MACE-MPA-0+D3(BJ) (machine-learned potential) gives AlBiO3 (No. 160) a formation energy of -1.89 eV/atom.
SevenNet-0 (machine-learned potential) predicts that Ga2InScO6 (No. 164) (+1.5% shear, axes [0001] and [1-100]) has an energy relative to the unstrained cell of 0.712 meV/atom and a shear stress of 1.302 GPa.
GW (G0W0@PBE) predicts that AlGa2ScO6 (No. 146) has a calculated band gap of 5.66 eV.
GFN1-xTB (tight binding) gives Bi3SbTe6 (Cm) (-1% biaxial strain in the (100) plane) an energy relative to the unstrained cell of 1.136 meV/atom and a mean in-plane stress, positive in tension of -0.602 GPa.
PET-OMat-S (machine-learned potential) predicts that NiPt3Ge2Si2 (No. 6) has a formation energy of -0.51 eV/atom.
PET-OMat-S (machine-learned potential) predicts that a freestanding sheet of Sn3WS7Se has a mean in-plane Young's modulus of the sheet of 60.56 N/m.
GFN1-xTB (tight binding) predicts that Al5GaInAs7 (No. 8) (-1% [010] uniaxial strain) has a volume of 22.4 Å³/atom.
r2SCAN meta-GGA gives Pt3LaB (No. 191) (under biaxial strain of +0.8% in the (0001) plane) a strain normal to the (0001) plane of -1.265 %.
DFT (PBE) gives SnGe (No. 8) (under biaxial strain of +1% in the (001) plane) a longest distance from Ge to its first shell of neighbours of 3.296 Å and a strain normal to the (001) plane of -0.929 %.
DFT (PBE) gives Cu3AgCo4 (No. 139) (+2.4% [001] uniaxial strain) (remark: doubtful) a uniaxial stress, positive in tension of 3.056 GPa.
DFT (PBE) predicts that a freestanding sheet of BiSBr (biaxial in-plane strain ε = +0.75%) has an ionization energy of 6.71 eV.
optB88-vdW gives CuGe2SnTe5 (No. 156) a volume of 29.3 Å³/atom.
vdW-DF-cx gives MgZnIn4O8 (F-43m) (remark: doubtful: it includes the strain energy of another functional's geometry) a formation energy of -1.85 eV/atom.
SevenNet-l3i5 (machine-learned potential) gives cubic TiSrO3 (No. 221) a lowest optical phonon at the zone centre (negative if imaginary) of -119.6 cm⁻¹.
MACE-MPA-0 (machine-learned potential) gives Sn2Cu12SiGe (No. 42) (under biaxial strain of -2% in the (010) plane) a volume of 13.3 Å³/atom.
BLYP predicts that AlB3N2P2 (R3m) has a mean electron effective mass of 0.43 m_e.